Simulation summary

Cu2ZnSnS4 (I-4), +3% uniaxial strain along [001], other dimensions held by GW (G0W0@r²SCAN) -> calculated band gap 0.77 eV
PdNiCuIn (I-4m2) by HSE12 -> calculated band gap 0.00 eV
Ag$_2$KPO$_4$ (I$\bar{4}$2m, no. 121) by CAM-B3LYP+SOC -> calculated band gap 5.78 eV
TiCu$_2$Ru (F$\bar{4}$3m, no. 216) by HSEsol -> calculated band gap 0.00 eV
RuCs$_2$O$_2$Cl$_4$ (I4/mmm, no. 139) by r2SCAN -> calculated band gap 1.69 eV
SbInS$_3$ (R3c, no. 161) by SCAN+rVV10 -> calculated band gap 1.31 eV
Sc3GeTe2 (Immm) by HSE06 -> calculated band gap 0.00 eV
MnNi5 (Cmmm) by HSEsol -> calculated band gap 0.00 eV